Au adatom on free-standing 1H-WSe2 monolayer with a W monovacancy | rev-vdW-DF2 on r2SCAN+rVV10 geometries (remark: not checked against measurements; from below, a trap on the path costs more to leave; leaving the opening costs more; this method shows no barrier at that structure) | barrier to pass through the sheet from where it lands (from above): -0.03 eV | barrier to pass through the sheet from where it lands (from below): -0.03 eV